| crystal | symmetry | system | method | remark | result |
|---|---|---|---|---|---|
| LuCoSi(101) surface | #62 | - | DFT (r2SCAN) | on (101), with the saddle 0.73 eV below the gas | r2SCAN N2(g) dissociative chemisorption barrier 0.00 eV |
| TiRu3Al2(11-20) surface | #164 | - | DFT (r2SCAN) | on (11−20), with the saddle 0.34 eV below the gas | r2SCAN N2(g) dissociative chemisorption barrier 0.00 eV |
| Ta3GeSi5(201) surface | #5 | - | DFT (r2SCAN) | on (201), next to Ta | r2SCAN N2(g) dissociative chemisorption barrier 0.71 eV |
| V5S4 | I4/m | (100) surface | DFT (r2SCAN) | on (100), next to V | r2SCAN N2(g) dissociative chemisorption barrier 1.68 eV; dissociation barrier of adsorbed N2 (r2SCAN) 2.41 eV; r2SCAN transition-state energy for N2 dissociation 1.680 eV; N2 dissociated-state energy with the fragments next to each other (r2SCAN meta-GGA) 0.67 eV |